DFT results

Q: What does transition-state theory with Eckart tunneling on PW6B95-D3(BJ)//ωB97X-D3(BJ) give for the homogeneous gas-phase protolytic reaction between BBr(NH2)2 and NH3 producing B(NH2)3 and HBr (remark: the same calculation in ωB97M-V missed its lab check on rates)?
A: The log10 rate constant (cm3 molecule-1 s-1, 100 °C, high-P limit) is -16.8, the log10 rate constant (cm3 molecule-1 s-1, 200 °C, high-P limit) is -16.0, the log10 rate constant (cm3 molecule-1 s-1, 300 °C, high-P limit) is -15.6 and the log10 rate constant (cm3 molecule-1 s-1, 400 °C, high-P limit) is -15.2.